a-InGaZnO4 obtained at a quenching rate of 270 K ps⁻¹, O atom (bonded to 2 In and 1 Ga at 1.84 to 2.08 Å), defect-free, melt-quenched sample 7
functional: HSE06 on r2SCAN geometries
remark: such values missed their lab check; a learned potential made the glass
¹⁷O quadrupolar coupling constant C_Q: 5.57 MHz